Computed values

1. amorphous Ga-Zn mixed oxide with a molar Ga-to-Zn ratio of 5:1, Ga atom (bonded to 5 O; 2.03 Å from the defect) at an O vacancy holding one H (charge +1; as H on metal; the missing O was bonded to 3 Ga; nearest metals Ga at 1.8 Å, Ga at 1.8 Å, Ga at 2.0 Å, Zn at 2.9 Å and Ga at 3.0 Å): LAK on r2SCAN geometries (remark: such values missed their lab check; a learned potential made the glass) ⁷¹Ga quadrupolar coupling constant C_Q -15.2 MHz